First-principles data

| Crystal | System | Functional | Remark | Closest approach of the molecule's Cl to any surface W atom [Å] | Closest approach of the molecule's Mo to any surface W atom [Å] | Vertical distance of the precursor's Mo above the undisturbed layer's highest heavy atom [Å] | net molecular charge in the adsorbed state (Bader partitioning) [e] |
|---|---|---|---|---|---|---|---|
| bare W(110) | MoCl5 adsorbed on a full inhibitor layer of (dimethylamino)dimethyl(octyl)silane (bound by SiMe2(nOct)(NMe2) → SiC11H26N* + CH3*; 1.3 per nm²), 1.48 nm² cell | r2SCAN+rVV10 | the inhibitors move aside, over an unknown barrier | 2.51 | 2.52 | -5.1 | -1.98 |